DFT results

r2SCAN meta-GGA gives the 193Ir Mössbauer spectrum of La6RhIr3 in P21/m a ⟨δ⟩ relative to Ir metal of 3.47 mm/s. r2SCAN meta-GGA predicts that the 193Ir Mössbauer spectrum of Y2ZrIr3 in P-3m1 has a ⟨δ⟩ relative to Ir metal of 1.47 mm/s. r2SCAN meta-GGA predicts that the 193Ir Mössbauer spectrum of Ir₅B₄ in P6₃/mmc, #194 has a ⟨δ⟩ relative to Ir metal of -0.41 mm/s. r2SCAN meta-GGA predicts that the 193Ir Mössbauer spectrum of NiRhIr₆ in P4/mmm, #123 has a ⟨δ⟩ relative to Ir metal of 0.28 mm/s. r2SCAN meta-GGA gives the 193Ir Mössbauer spectrum of Nb₂Ni₃Ir₃ in Pmmm, #47 a ⟨δ⟩ relative to Ir metal of 0.92 mm/s. r2SCAN meta-GGA predicts that the 193Ir Mössbauer spectrum of Ti₅Ir₆Cu in Immm, #71 has a ⟨δ⟩ relative to Ir metal of 1.13 mm/s. r2SCAN meta-GGA gives the 193Ir Mössbauer spectrum of HfZr2Ir3 in Immm a ⟨δ⟩ relative to Ir metal of 1.56 mm/s. r²SCAN+rVV10 predicts that the 193Ir Mössbauer spectrum of InIr2Te3 in P-3m1 has a ⟨δ⟩ relative to Ir metal of -0.17 mm/s. r2SCAN meta-GGA predicts that the 193Ir Mössbauer spectrum of La2MnIr3As4 in P-4m2 has a ⟨δ⟩ relative to Ir metal of -0.24 mm/s. r2SCAN meta-GGA predicts that the 193Ir Mössbauer spectrum of Ca₃Ir₄Al₇ in C2/m, #12 has a ⟨δ⟩ relative to Ir metal of 1.45 mm/s. r2SCAN meta-GGA predicts that the 193Ir Mössbauer spectrum of Hf5Ir3 in P6122 has a ⟨δ⟩ relative to Ir metal of 2.03 mm/s. r2SCAN meta-GGA gives the 193Ir Mössbauer spectrum of Ir9In5B4 in P-62m a ⟨δ⟩ relative to Ir metal of -0.55 mm/s. r2SCAN meta-GGA gives the 193Ir Mössbauer spectrum of Ni₇Ir₃Si₄ in C2/m, #12 a ⟨δ⟩ relative to Ir metal of -0.62 mm/s. r²SCAN+rVV10 predicts that the 193Ir Mössbauer spectrum of Sc12Ir3Br16 in P-1 has a ⟨δ⟩ relative to Ir metal of 2.02 mm/s. r2SCAN meta-GGA predicts that the 193Ir Mössbauer spectrum of Sc2MgIr5B2 in P4/mbm has a ⟨δ⟩ relative to Ir metal of 0.02 mm/s. r2SCAN meta-GGA predicts that the 193Ir Mössbauer spectrum of La₂Ir₅B₄ in Fmmm, #69 has a ⟨δ⟩ relative to Ir metal of 0.26 mm/s. r2SCAN meta-GGA gives the 193Ir Mössbauer spectrum of Ca₂Ir₂GaSn₃ in Cm, #8 a ⟨δ⟩ relative to Ir metal of 0.09 mm/s. r2SCAN meta-GGA predicts that the 193Ir Mössbauer spectrum of NpIr₂Si₂ in P4/nmm, #129 has a ⟨δ⟩ relative to Ir metal of 0.70 mm/s. r2SCAN meta-GGA gives the 193Ir Mössbauer spectrum of W₂Ir₃B₅ in Imm2, #44 a ⟨δ⟩ relative to Ir metal of 0.04 mm/s. r2SCAN meta-GGA predicts that the 193Ir Mössbauer spectrum of Ti₄Ir₅Ga in P4/mmm, #123 has a ⟨δ⟩ relative to Ir metal of 0.92 mm/s. r2SCAN meta-GGA predicts that the 193Ir Mössbauer spectrum of Sc6Ir5Au in Cmmm has a ⟨δ⟩ relative to Ir metal of 1.29 mm/s. r2SCAN meta-GGA predicts that the 193Ir Mössbauer spectrum of Ca₂Ir₂Ga₃Al in Cm, #8 has a ⟨δ⟩ relative to Ir metal of 0.96 mm/s. r2SCAN meta-GGA gives the 193Ir Mössbauer spectrum of Mo₄Ir₅Zn in P4/mmm, #123 a ⟨δ⟩ relative to Ir metal of 0.81 mm/s. r2SCAN meta-GGA gives the 193Ir Mössbauer spectrum of Co5Ir3 in Cmmm a ⟨δ⟩ relative to Ir metal of 0.51 mm/s. r2SCAN meta-GGA gives the 193Ir Mössbauer spectrum of MnRhIr₆ in P4/mmm, #123 a ⟨δ⟩ relative to Ir metal of 0.33 mm/s. r2SCAN meta-GGA predicts that the 193Ir Mössbauer spectrum of W₅MnIr₆ in Immm, #71 has a ⟨δ⟩ relative to Ir metal of 0.78 mm/s. r2SCAN meta-GGA gives the 193Ir Mössbauer spectrum of Ti₄Ir₃Pd in Pmma, #51 a ⟨δ⟩ relative to Ir metal of 1.49 mm/s. r2SCAN meta-GGA predicts that the 193Ir Mössbauer spectrum of Hf₃Ir₅B₂ in P4/mbm, #127 has a ⟨δ⟩ relative to Ir metal of 0.40 mm/s. r2SCAN meta-GGA predicts that the 193Ir Mössbauer spectrum of Mg₂Ir₅AlB₂ in P4/mbm, #127 has a ⟨δ⟩ relative to Ir metal of -0.35 mm/s. r2SCAN meta-GGA predicts that the 193Ir Mössbauer spectrum of PdIr₂O₆ in P321, #150 has a ⟨δ⟩ relative to Ir metal of -0.99 mm/s. r2SCAN meta-GGA gives the 193Ir Mössbauer spectrum of Sr₂Ir₄GaGe₃ in P4̄m2, #115 a ⟨δ⟩ relative to Ir metal of 0.21 mm/s. r2SCAN meta-GGA gives the 193Ir Mössbauer spectrum of Ca₂Ir₃PdGe₄ in P4̄m2, #115 a ⟨δ⟩ relative to Ir metal of 0.52 mm/s.